Task: estimate the r²SCAN result for the Mn-Si pair (Mn on Cu's site and Si on Cu's site) in Cu (space group Fm-3m) (108-site supercell, pair separation 4.40 Å, lattice-site separation 4.37 Å, 2 common host neighbors).
Answer: magnetic moment of Mn 3.92 μB and magnetic moment of Si 0.00 μB

Q: What does RPBE on rescaled PBEsol geometries give for the solute Mn on the (111) surface of Ir (space group Fm-3m) (substitutional Mn in the topmost Ir layer midway between close-packed steps (type B, triangular microfacet), Mn–Mn spacing 8.1 Å in the step direction, unreconstructed vicinal (332) with 12.5 Å terraces)?
A: The magnetic moment of Mn is 3.6 μB.